Calculated properties

[CCSD(T) with measured sublimation enthalpies and rev-vdW-DF2's formation energy of the solid] reaction 1/2 [RhCl3]2(g) + 3 SiH3Cl(g) → RhSi(s) + 2 SiHCl3(g) + 7/2 H2(g): reaction enthalpy at 298 K = -6.94 eV
[r²SCAN + T-matrix] ZnInGaO4 (zinc indium gallium oxide) [R3m, no. 160], point defect H_O, modeled as an ordered structure, defect of charge +1 at the oxygen site surrounded by 1 Ga and 3 Zn atoms (remark: not checked against measurements; the defect's scattering is probably a little low; a weak resonance can come from the cell's size; the real, disordered material conducts heat much less well): resonant phonon-scattering frequency = 2.3 THz
[PBEsol ΔSCF on r²SCAN+rVV10 geometries] a-SiO2 (4.1 Si-CH3/nm²), Hf atom (bonded to 4 Cl, and to 2 O of the surface) of intact adsorbed HfCl4, surface concentration Γ = 0.69 nm⁻² (remark: not checked against measurements; one small patch, and a learned potential made the glass; at best metastable, as a reacted form is lower; less sure for a transition metal in a compound): core-level Hf 4f7/2 binding-energy shift (relative to Hf bonded to 4 Cl in gaseous HfCl4) = -2.12 eV
[rev-vdW-DF2] the reaction CHOH* → COH* + H* on Al-terminated Al3Ta(110): C-H distance in the transition state (breaking bond) = 1.98 Å, magnitude of the transition state's imaginary frequency (rigid slab) = 384 cm-1, net Bader charge on the adsorbate in the transition state = -1.61 e, zero-point correction to the forward barrier = -0.15 eV
[DFT (r2SCAN)] one N atom replacing one O atom in amorphous In-Ga oxide (In:Ga atomic ratio 1:2), charge +1, as N bonded to an O, with O bonded to Ga at 1.87 Å, In at 2.21 Å, and N bonded to Ga at 1.94 Å, In at 2.20 Å, In at 2.28 Å (remark: a learned potential made the glass): O-N bond length = 1.500 Å, highest harmonic wavenumber of the defect's atoms, with the host held = 832 cm-1, Bader charge of that O = -0.89 e, Bader charge of that N = -0.89 e
[r²SCAN+rVV10] amorphous HfO2 film surface with an areal OH density of 6.7/nm², reaction O-[C5H13O2Si]* + Hf(OtBu)4 → O-Hf(OtBu)3* + [C5H13O2Si]OtBu* (Hf(OtBu)4 = tetrakis(tert-butoxo)hafnium) at a full inhibitor layer of trimethoxy(propyl)silane (bound by Si(nPr)(OMe)3 + H* → SiC5H13O2* + CH4O; 2.5 per nm²), 1.19 nm² supercell (remark: an unconfirmed saddle; one patch of a glass that a learned potential made): reacting Si-O distance at the transition state (shorter of two) = 1.70 Å, reacting Si-O distance at the transition state (longer of two) = 3.11 Å, reacting Hf-O distance at the transition state (shorter of two) = 2.00 Å, reacting Hf-O distance at the transition state (longer of two) = 2.93 Å
[DFT (r2SCAN)] CaF2 (calcium fluoride) [Fm-3m, no. 225], point defect Vac_Ca, in the q = -2 charge state (remark: such values missed their lab check, which had only other elements): initial-state F 1s binding-energy shift from the perfect crystal (mean over 8 atoms 2.6 Å from the defect's centre) = -1.66 eV, initial-state Ca 2p binding-energy shift from the perfect crystal (mean over 8 atoms 3.8 Å from the defect's centre) = -1.06 eV
[DFT (r2SCAN)] AlN (aluminum nitride) [P6_3mc, no. 186], (0001) lamella of four cubic-stacked layers, two-interface total: expansion normal to the fault = 0.139 Å, step in an electron's potential energy across the fault (going towards the cation face) = -1.146 eV
[RPBE//rev-vdW-DF2] cyclo[C(CHCH2)CHCHCHCHCH]_ad + O_ad → cyclo[C(CHCH)CHCHCHCHCH]_ad + OH_ad on the (110) surface of Mo: activation barrier from the separately adsorbed reactants = 1.44 eV
[PBE0-D3(BJ)//ωB97X-D3(BJ)] the gas-phase dissociative ionization e⁻ + WOS → WO⁺ + S + 2 e⁻ (remark: not checked against measurements; a ground state's spin is unsure): thermochemical threshold energy at 0 K = 12.69 eV
[rev-vdW-DF2] H-passivated Si(100)-2×1 surface made up of H–Si–Si–H dimers, band of the antisymmetric C-H stretch of CH2 bonded to C and Si (mixed with the antisymmetric C-H stretch of CH2 bonded to two C; one mode per cell) at the reacting site after the step Si-H* + Si(nPr)Cl3 → Si-Si(nPr)Cl2* + HCl, cell area 1.2 nm² (remark: not checked against measurements; the product may have lower forms): infrared intensity (per cell, field normal to the surface) = 2.1 km/mol
[DFT (PBEsol)] Cl_O in a stack of (010)-oriented m-HfO2 between (110)-oriented W electrodes, site coordinated to 1 Hf and 2 W, 1.9 Å from the electrode's surface plane at interface 1, 9.4×10¹³ cm⁻² (remark: one site in one model; includes another atom's leaving its site): number of Bader electrons that the electrode gains from the defect = 0.26, Bader charge of the Cl atom = -0.75 e